Computed values

When KLiF2 (space group R-3m) is calculated with HSE06, the computed band gap is 7.2 eV.

We ran WC on tetragonal TiZrSi (space group I4/mmm) ((001) biaxial strain, ε = +2.4%) and found that its computed band gap is 0.0 eV.

When trigonal Ga3InP3As (space group P3m1) is calculated with LDA, the computed band gap is 0.7 eV.

We ran HSE06 on tetragonal AlFeMnMo (space group P4mm) ((100) biaxial strain, ε = +3.6%) and found that its computed band gap is 0.0 eV.